Simulation summary

crystal & space group & case & theory & remark & result \\
\hline
D019 AlTi$_3$ & - & Cr$_{Al}$, 1/6 substitution & LDA & doubtful: the moment doesn't fit the electron count, so bands are partly filled on this k-mesh & total spin moment per cell 1.345 μ_B; maximum spin magnetic moment on a single atom 1.034 μ_B \\
palladium thallium fluoride PdTl$_2$F$_5$ & P4/mmm, tetragonal & neutral F$_{i}$, 32-site supercell, all Δμ = 0 relative to the elemental phases & LDA & doubtful: it includes the strain energy of another functional's geometry & defect formation energy -2.23 eV \\
Pb7SSe2Te4 & P1 & neutral Pb interstitial, 28-atom cell & HSE12s & - & calculated largest energy gap near the Fermi level 0.224 eV; calculated energy gap between occupied and unoccupied states 0.167 eV \\
ZrTi3N4 & I4/mmm & (100) surface, 6.5 Å film & r²SCAN+rVV10 & - & work function 2.59 eV \\
Co-Pt-Ni compound CoPtNi$_2$ & I4/mmm, tetragonal & (100) slab, d$_{slab}$ = 5.4 Å & PBEsol & doubtful & DOS near E$_F$ (about ±0.2 eV) 1.464 states/eV per atom \\
B5As3Sb2 & C2 & (100) surface, 15.7 Å film & HSE06 & doubtful: it includes the strain energy of another functional's geometry & surface energy σ 1.78 J m-2 \\
ordered Mg$_2$PtIn$_{0.5}$Al$_{0.5}$ (11$\bar{2}$0) surface & P$\bar{6}$m2, hexagonal & d$_{slab}$ = 6.7 Å & PBEsol & - & DOS near E$_F$ (about ±0.2 eV) 0.521 states/eV per atom \\
Mg-Ga-Al compound Mg$_2$GaAl$_2$ & P2/m, monoclinic & (001) slab, d$_{slab}$ = 6.9 Å & MS-B86bl & - & work function 3.97 eV \\
cubic BaF$_2$ & - & neutral Ba$_{i}$, 24-site supercell, μ_Ba at the Ba-rich limit & r2SCAN & - & defect formation energy 3.33 eV \\
hafnium tantalum niobium sulfide HfTaNb$_2$S$_8$ & C2/m, monoclinic & two-dimensional (2D) nanosheet, 1-layer & rVV10 & - & energy of cleavage 0.46 J m-2 \\
Mg3HfTi2N6 & C2/m & - & r2SCAN & - & mean separation ⟨d⟩ between titanium and its 6 closest neighbors 2.104 angstrom \\
Ga$_4$AlSb$_3$Se$_3$ & Pmm2, orthorhombic & - & MS2 & doubtful: it includes the strain energy of another functional's geometry & enthalpy of mixing ΔH$_{mix}$ from the Pmm2 end members Al$_5$Sb$_3$Se$_3$ and Ga$_5$Sb$_3$Se$_3$ 27.46 meV per atom \\